According to r2SCAN meta-GGA, an ultrathin sheet of Sb4SSeTe4 (-2% uniaxial strain along a shortest lattice vector) has a lateral strain ε_lat (in-plane) of 0.941 %. At the HSE06 hybrid DFT level, an ultrathin sheet of NbSe2Cl2 (+1% uniaxial strain in its plane, at right angles to a shortest lattice vector) shows a lateral strain ε_lat (in-plane) of -0.447 %.